crystal	case	method	remark	segregation energy from a substitutional site in bulk Ru (negative if bound) [eV]
Rh at the (10-12)[1-210] symmetric tilt grain boundary in hcp Ru	substituting on the most open Ru site, one solute atom per 0.69 nm²	r2SCAN	this method missed its lab check	-0.09